First-principles data

Compound; Case; Theory; Remark; ⁹¹Zr dipolar hyperfine term T (A∥ = a_iso + 2T) [MHz]
monoclinic ZrO2; carbon–vacancy defect pair (C_O–Vac_O), charge +1, spin 1/2, on the O site with 4 Zr at a mean 2.21 Å and the O site with 3 Zr at a mean 2.09 Å, about C1 symmetry, nucleus: Zr with 6 O at 2.07 to 2.24 Å and 1 C at 2.38 Å, 2.38 Å from the atom with the most spin; r²SCAN on HSE06 geometries; "this charge is never the stable one; the isotropic part lacks core polarization; in a test radical the isotropic part was over 25% off the all-electron value"; -12.6